Calculations on ZrTiS₂Se₂ (space group Pm) (-1.2% biaxial strain in the (100) plane) with PBE+D3(BJ) yield a lattice constant a of 5.816 Å, a lattice constant b of 3.513 Å, a lattice constant c of 6.086 Å, a density of 4.822 g/cm³, a mean distance to the nearest neighbour of 2.486 Å and a shortest distance from Se to its first shell of neighbours of 2.566 Å. With PBEsol, we obtain for SiGeN₂O (space group P2₁) (+2% biaxial strain in the (100) plane) (remark: without LO-TO splitting) a highest zone-center phonon of 975 cm⁻¹. Calculations on SnGe₃Se₄ (space group Pm) (-1.2% uniaxial strain along [010]) with HSE06 yield a calculated band gap of 1.04 eV. With GFN1-xTB (tight binding), we obtain for SnGe₇Si₂ (space group R3m) (+0.75% biaxial strain in the (0001) plane) a volume of 24.8 Å³ per atom.